Calculated properties

r²SCAN on HSE06 geometries run on c-In2O3, Pd_In defect, charge 0, spin 1/2, on the In site with 6 O at a mean 2.18 Å, about Ci symmetry, nucleus: Pd with 6 O at 2.06 to 2.27 Å, part of the defect and with the most spin (remark: transition-metal guests' couplings missed their lab check; the orbital term is left out, and may be large) finished: anisotropic hyperfine parameter b for ¹⁰⁵Pd (A∥ = a + 2b) = -32.7 MHz